Simulation summary

Calculations on a neutral Pb vacancy in galena (PbS) [Fm-3m] (Pb-rich) with r2SCAN+rVV10 yield an energy of formation of 1.9 eV.

With HSE, we obtain for AuCdZr [P6_3/mmc, hexagonal] a computed VBM–CBM gap of 0.0 eV.

With r²SCAN, we obtain for Pd4SnSb [Pnma] a G-modulus of 40 GPa and a Young's modulus E of 109 GPa.

With PET-MAD, we obtain for Hf5MgN6 [C2/m, monoclinic] (temperature: 1600) a thermal expansion anisotropy (α_max − α_min along the cell axes) from 300 K to 1600 K in MD with a universal potential of 0.3 ×10⁻⁶ K⁻¹.